Calculated properties

At the harmonic transition-state theory on rev-vdW-DF2 level, H<sub>2</sub>* → 2 H* on aluminum/iridium-terminated IrAl(110) precovered with 4.9 iodine atoms per square nanometre (slab area 1.02 × 10⁻¹⁴ cm² per cell) (remark: this method missed its lab check on clean surfaces' barriers; it may split as it lands) shows a log10 k<sub>fwd</sub> (s⁻¹) at 200 °C of -0.4, a log10 k<sub>fwd</sub> (s⁻¹) at 300 °C of 1.4 and a log10 k<sub>fwd</sub> (s⁻¹) at 400 °C of 2.7.

According to HSE06 hybrid DFT, interstitial As in Zn4SeS3 [P-43m] (an ordered alloy) (remark: a lower state may be missing; the host's gap may be too narrow; this method missed its lab check) has a (1+/0) charge transition level above the VBM of 1.42 eV, a (1+/0) charge transition level below the CBM of 1.61 eV, a (0/1-) charge transition level above the VBM of 2.12 eV and a (0/1-) charge transition level below the CBM of 0.91 eV.

At the HSE06 on r2SCAN geometries level, an In atom (bonded to 6 O; 3.89 Å from the defect) at an O vacancy (charge +2; the missing O was bonded to 2 In and 1 Ga; nearest metals In at 2.2 Å, In at 2.2 Å, Ga at 2.9 Å, In at 3.1 Å and Ga at 3.2 Å) in amorphous indium-gallium oxide (2:1 In:Ga) (remark: such values missed their lab check, which had only other elements; a learned potential made the glass) shows a ¹¹⁵In NQCC (C_Q) of -417 MHz.

According to DFT (PBEsol), the band of the rock of CH3 bonded to N (mixed with the rock of CH3 bonded to C; the lower in wavenumber of 2 such; 4 modes per cell) at the reacting site after the step N-H* + Hf(NEtMe)4 → N-Hf(NEtMe)3* + HNEtMe on AlN(10-10), with one NH2 on each top Al and one H on each top N (0.9 nm² cell) (remark: the product may have lower forms) has an ω<sub>harm</sub> (intensity-weighted mean) of 1075 cm^-1.

According to rev-vdW-DF2, the Ge_Ti defect 3.1 Å beneath the Si/Ti-terminated (210) surface of TiSi (b shortest, a longest axis, Ge relaxes away from the substitutional position) has a height h of Ge above the top atoms of the bare surface of -2.05 angstrom, an off-site relaxation distance of germanium of 1.22 angstrom, a closest germanium–silicon contact distance of 2.49 angstrom, a closest germanium–titanium contact distance of 2.50 angstrom, a net Bader charge of Ge of -0.50 e and a greatest distance moved by a host atom of 1.05 angstrom.

According to r2SCAN meta-GGA, a nearest-neighbor H<sub>i</sub>–Si<sub>B</sub> pair in zinc-blende BAs (minimum-energy configuration at every charge state) (remark: not checked against measurements) has an algebraically smallest eigenvalue of P<sub>ij</sub>, the elastic dipole tensor, in the 0 charge state (positive if the crystal expands) of 8.4 eV, an intermediate principal elastic dipole component, charge 0 (sign convention: positive = expansive) of 17.1 eV and a highest principal component of the elastic dipole tensor, P<sub>max</sub> (charge state 0, positive for expansion of the host) of 17.1 eV.

At the transition-state theory on PBEsol with r2SCAN+rVV10's prefactor level, a single Al adatom at a square-microfacet (A-type) step on the Zn(0001) surface (remark: the same calculation in r2SCAN+rVV10 missed its lab check on barriers; the adatom is metastable, as it's lower once it enters or rearranges the surface; only a scale, as the barrier is under 3 kT) shows a rate constant k(250 °C) per path for descent of the step by hopping of 1.2e+11 s⁻¹ and a rate constant k(400 °C) per path for descent of the step by hopping of 2.2e+11 s⁻¹.

According to r2SCAN meta-GGA, an O atom (bonded to 3 In; 3.22 Å from the defect) at interstitial H (charge -1; as H on metal; nearest metals Zn at 1.7 Å, In at 1.8 Å, In at 2.8 Å, In at 2.8 Å and Ga at 3.4 Å) in amorphous phase of In-Ga-Zn-O with 3:1:2 cation stoichiometry (remark: not checked against measurements; a learned potential made the glass; usually not the lowest form at this charge; without the cell's charged background, about 0.2 eV higher per unit of positive charge; with the core hole its sign may differ) has an initial-state ΔBE(O 1s) vs. the O mean in the defect-free film of -0.64 eV and an initial-state contribution to the O 1s binding energy shift, referenced to the same atom with no defect present of 0.07 eV.

According to LAK on r2SCAN geometries, a Zn atom (bonded to 4 O; 3.72 Å from the defect) at interstitial H (charge -1; as H on metal; nearest metals Ga at 1.8 Å, In at 1.9 Å, Ga at 3.1 Å, Ga at 3.3 Å and Ga at 3.3 Å) in amorphous phase of In-Ga-Zn-O with 1:3:2 cation stoichiometry (remark: such values missed their lab check; a learned potential made the glass; usually not the lowest form at this charge; includes a lasting rearrangement of the glass) has a C_Q(⁶⁷Zn) of 23.2 MHz.

At the PBEsol (partly with r2SCAN force constants) + T-matrix and Boltzmann transport level, Ca<sub>C</sub> in 4H-SiC (4H, h-site C, charge +3, 1 unpaired electron, Ca off-site, no free-carrier scattering, 1×10²⁰ cm⁻³, direction-averaged) (remark: the same calculation in r2SCAN missed its lab check on dopants that give free carriers; the defect's scattering is probably a little low; leaves out scattering by the defect's spin or reorientation; may not be converged in the phonon mesh; rough, as its electronic state depends on the k-points) shows a loss of lattice thermal conductivity (LTC) at room temperature of 70 % and a 300 K thermal resistivity rise due to defects of 5.4 m K/kW.

According to ωB97X-D3(BJ), the gas-phase TS for protolytic formation of W(CH3CH2O)Br4 from WBr5 and CH3CH2OH with release of HBr (reaction path with spin multiplicity 2) has a magnitude of the imaginary vibrational frequency of 876 cm^-1, a q<sub>Hirshfeld</sub> (first reactant fragment) of -0.11 e and a net unpaired spin population on the atoms from the first reactant of 1.00.

According to r2SCAN+rVV10//rev-vdW-DF2, the reaction Al(CH3CH(CH2)CH3)2(Cp)* → Al(CH3CH(CH2)CH3)(Cp)* + CH3CH(CH2)CH3* on Al-terminated D023-ZrAl3(110) (remark: this method puts whole depositions too far uphill) has a ΔE<sub>rxn</sub> (species adsorbed separately) of -0.50 eV.

According to RPBE//rev-vdW-DF2, CHCH<sub>2</sub>CO adsorbed on the Ir (100) facet (remark: the same calculation in rev-vdW-DF2 missed its lab check) has a ΔE<sub>f</sub> (vs. CH<sub>4</sub>(g), H<sub>2</sub>O(g), H<sub>2</sub>(g)) of 3.74 eV.

According to rev-vdW-DF2, HBr adsorbed on Mo/Si-terminated tetragonal MoSi2(110) (remark: this method missed its lab check) has an adsorbate binding energy (negative = attractive) of -0.61 eV.

At the r2SCAN meta-GGA level, an H atom (of a hydroxyl; nearest O at 0.971 and 2.00 Å; its O has Zn at 2.01 Å (which has 5 O), In at 2.16 Å (6 O)) at interstitial H (charge -1; as a hydroxyl; nearest metals Zn at 2.2 Å, In at 2.5 Å, Zn at 2.5 Å, Zn at 2.6 Å and Zn at 2.7 Å) in amorphous In-Zn oxide (In:Zn = 1:2) (remark: such values missed their lab check, which had only other elements; a learned potential made the glass; it may ionize in a larger cell; metals trap two of the electrons, and in HSE06 such forms are almost never as stable as charge +1; includes a lasting rearrangement of the glass) shows a ²H quadrupolar coupling constant (C_Q) of 0.272 MHz and an asymmetry parameter of the nuclear quadrupole interaction of 0.05.

According to r2SCAN meta-GGA, oxygen interstitial close to the amorphous Al<sub>2</sub>O<sub>3</sub>/amorphous InGaZn<sub>4</sub>O<sub>7</sub> interface (depth of 6.4 Å in amorphous InGaZn<sub>4</sub>O<sub>7</sub> from interface 2, 3 In neighbor(s) in charge state 0, 3 In neighbor(s) in charge state -2) (remark: one site in one model; shallow levels aren't counted; includes a wider rearrangement of the stack; the defect moves or rebonds away from this site; its depth differs with its charge) has a stable charge state at the VBM of amorphous InGaZn<sub>4</sub>O<sub>7</sub> of 0.00 e and a stable defect charge for the Fermi level at the bottom of the conduction band of amorphous InGaZn<sub>4</sub>O<sub>7</sub> of -2 e.

According to rev-vdW-DF2, the band of the up-and-down vibration of H bonded to three Rh (one mode per cell) at the reacting site before the step Br* + H* → HBr (earlier: HBr dissociates at a bond to H) on bare Rh(111) (1.0 nm² cell) (remark: such values missed their lab check in r2SCAN+rVV10) has a wave number (harmonic) of 1115 cm^-1.

According to one-shot HSE06 on r2SCAN+rVV10 orbitals and geometries, a freestanding HfO<sub>2</sub> membrane with (001) faces and 6 cation layers, derived from the polar oIII polymorph (Pca2_1) (bulk P ∥ c, 1×2 cell, 2 × [OH⁻(ads) on the +P face, H⁺(ads) on the −P face] + 1 Be_Hf + 1 V_O per 52 Å² cell, central layers doped) (remark: not checked against measurements; includes a rearrangement of a face) has a solution energy per Be, taking up wurtzite BeO and giving off monoclinic HfO<sub>2</sub> of 1.081 eV per Be.

According to DFT (PBEsol), the band of the antisymmetric deformation of CH3 bonded to C (mixed with the antisymmetric deformation of CH3 bonded to N; scissor of CH2 bonded to C and N; 8 modes per cell) at the reacting site after the step Hf(NEtMe)4 → Hf(NEtMe)3* + NEtMe* on clean Si(100)-p(2×2) with buckled dimers (computational cell 1.2 nm² in area) (remark: not checked against measurements; the product may have lower forms) has an IR band intensity per simulation cell (electric field along the surface normal) of 2.7 km/mol.

At the r2SCAN+rVV10 level, the band of the rock of CH3 bonded to N (mixed with the rock of CH3 bonded to C; the higher in wavenumber of 2 such; 2 modes per cell) at the reacting site before the step N-Hf(NH2)(NEtMe)2* + NH3 → N-Hf(NH2)2(NEtMe)* + HNEtMe (earlier: Hf(NEtMe)4 binds at N-H and loses NEtMe as HNEtMe, then NH3 replaces the grafted group's NEtMe with NH2, releasing HNEtMe) on β-Si<sub>3</sub>N<sub>4</sub>(0001) with NH<sub>2</sub> and NH coverages of 6.0 and 6.0 nm⁻² (computational cell 1.5 nm² in area) shows a relative weight of the specified vibration in the band of 38 %.

At the HSE06 hybrid DFT level, V_O–2F complex near the interface of a-La<sub>2</sub>O<sub>3</sub> on a-HfO<sub>2</sub> (0.5 Å from interface 1 on the amorphous HfO<sub>2</sub> side) (remark: one site in one model; includes a wider rearrangement of the stack; its depth differs with its charge; not checked against measurements) shows an energy required to remove 2 F as free atoms, with the charge staying at +1 of 9.80 eV.

According to LAK on r2SCAN geometries, a Ga atom (neighbours O at 1.83, 1.85, 1.87 and 1.88 Å; nearest metal Ga at 2.87 Å; 3.97 Å from the defect) at interstitial H (charge +1; as a hydroxyl; nearest metals Ga at 2.3 Å, Ga at 2.4 Å, Ga at 2.6 Å, Zn at 2.6 Å and Zn at 3.0 Å) in amorphous Ga-Zn oxide (Ga:Zn = 2:1) (remark: such values missed their lab check; a learned potential made the glass) has a quadrupole interaction constant C_Q of the ⁷¹Ga nucleus of -6.6 MHz and an asymmetry parameter of the nuclear quadrupole interaction of 0.34.

At the HSE06 ΔSCF on r2SCAN+rVV10 geometries level, a surface Hf atom (bonded to 4 F and 4 O; 2.3 Å below the adsorbate-free surface's top heavy atom; one of 4 alike) beside intact adsorbed NMe3 on fluorinated (-111) face of monoclinic-phase HfO<sub>2</sub> carrying 18.3 fluorine atoms per square nanometer (surface coverage 0.76 nm⁻²) (remark: its lab check passed, but had no case like this; the surface is metastable, as it has a lower form; its calibration, in a metal, may not carry over; a bond of the surface opens; less sure for a transition metal in a compound) shows a Hf 4f7/2 core ionization energy (relative to the vacuum level of the surface with no adsorbate, calibrated using one experimental peak) of 24.91 eV.

At the r2SCAN meta-GGA level, arsenic-doped diamond (Fd-3m, 0.781% of C sites substituted, 1.4×10²¹ cm⁻³) (non-SOC calculation, ordered array of neutral impurities, host at its undoped r2SCAN lattice constants) (remark: the same calculation in HSE06 missed its lab check) shows an ε<sub>F</sub> − ε<sub>v</sub> of 4.473 eV, an electron optical effective mass of 0.415 m0 and a plasma energy E<sub>p</sub> without background dielectric screening of 2.14 eV.

According to r2SCAN meta-GGA, Al on Ga's site next to interstitial O in InGaZnO4 [P2/m] (with its cations ordered, net spin 1 μB at charge +1 and 0 μB at charge 0) (remark: one charge would lose its carrier to a band; such values missed their lab check) has an effective vibrational energy ħΩ of the charge +1 state along the +1/0 configuration coordinate of 22 meV, a reorganization energy in charge state 0, from the optimized geometry of charge state +1 of 1.11 eV, a Huang-Rhys parameter for charge state 0, from the relaxed geometry of charge state +1 of 29, an effective vibrational energy ħΩ of the charge 0 state along the +1/0 configuration coordinate of 33 meV and an emission FWHM at 0 K for electron capture in charge state +1 of 0.58 eV.

According to ωB97M-V/SMD//B3LYP-D4, the Si–N bond-breaking reaction between HF<sub>2</sub>⁻ and a cluster mimicking silicon nitride (SiF<sub>3</sub>-N(SiH<sub>3</sub>)<sub>2</sub>) under aqueous conditions (microsolvated by 4 extra waters, 1 mol/L etchant, associative route) (remark: this method missed its lab check; ωB97M-V's Si-N barriers are far below those from measured etch rates) has a largest free energy barrier at 25 °C measured from the reactants or any preceding minimum of 28.8 kJ/mol and a base-10 logarithm of the per-bond Eyring rate in s⁻¹ at 25 °C and an etchant concentration of 1 mol L⁻¹ of 7.8.

According to HSE06 hybrid DFT, Al on Sc's site next to interstitial H in cubic Sc2O3 [Ia-3] (in its lowest form at each charge) (remark: not checked against measurements) has a relaxation volume for q = +1, E<sub>F</sub> at the VBM of -5.7 Å^3, a relaxation volume for q = +1, E<sub>F</sub> at the CBM of -4.4 Å^3, a lowest (most negative or least positive) strain derivative of the formation energy among defect orientations, (001) biaxial tension, charge state +1, Fermi level at the valence band maximum of 48 meV/%, a maximum dE_f/dε over defect orientations for biaxial tensile strain in the (001) plane, q = +1, E<sub>F</sub> at the VBM of 109 meV/%, a dE_f/dε for uniaxial stress ∥ [110] (ε > 0 in tension, q = +1, E<sub>F</sub> = E<sub>VBM</sub>, min. over orientations) of 3 meV/% and a strain coefficient of the formation energy (tension positive) for uniaxial loading along [110] with free lateral relaxation, most positive over orientations, charge +1, Fermi level at E<sub>V</sub> of 45 meV/%.

According to r2SCAN on r2SCAN+rVV10 geometries, a C atom (bonded to 3 H and Zn; one of 2 alike) of intact adsorbed ZnMe2 on clean TiN(100) (surface coverage 0.86 nm⁻²) has a ground-state Bader charge of C of -0.38 e.

At the optB88-vdW//rev-vdW-DF2 level, the reaction Ta(NH2)Cp2* → TaCp2* + NH2* on N-terminated ε-TaN(10-11) (remark: the same calculation in rev-vdW-DF2 missed its lab check) shows an intrinsic activation energy of the surface step, from the adsorbed reactant of 0.61 eV.

According to HSE06 hybrid DFT, Si on In's site next to a vacancy of In in zinc-blende InP [F-43m] (in its lowest form at each charge) has a (1-/2-) charge transition level above the VBM of 0.72 eV, a pressure coefficient of ε(-1/-2) − E<sub>V</sub> of -28 meV/GPa and a d[E<sub>C</sub> − ε(-1/-2)]/dP of 116 meV/GPa.

According to a mean-field microkinetic model on optB88-vdW//rev-vdW-DF2 (worse than guessing on published processes), thermal ALD of CuAl2 on Al/Cu-terminated θ-CuAl2(101) from [Cu(Me-amd)]2, then Al(C2H5)3 (doses: 10 Pa for 2 s then 100 Pa for 10 s, with 5 s purges, Me-amd: N,N'-dimethylacetamidinate) (remark: this model missed its lab check; growth from the precursor alone may be false; the precursor already loosens a ligand as it lands; the model has no sink for the precursor's carbon, so any that stays limits growth; saturation is unsure, as dense layers rebuild the surface; no growth of CuAl2, with solid C favoured; that may be false, as this functional puts deposition too far uphill; the co-reactant alone keeps depositing its own metal; a gap in growth may be false, as a full layer can jam in the model) has a net growth per cycle of aluminum at a deposition temperature of 200 °C of 0.00 atoms/nm² and a net growth per cycle of copper at a deposition temperature of 200 °C of 0.00 atoms/nm².

According to binary-encounter-Bethe (BEB) theory on G0W0 levels//ωB97X-D3(BJ), gaseous AlClI (name: chloroiodoaluminium) (remark: not checked against measurements) has an incident electron energy at maximum ionization cross section of 56 eV.